DFT results

RPBE gives diffusion of the interstitial C along the (211) twin boundary in C11b WSi2 (remark: not checked against measurements; some host atoms leave their sites in the lowest form) a segregation energy from the same defect in bulk WSi2 (negative if bound) of -2.32 eV.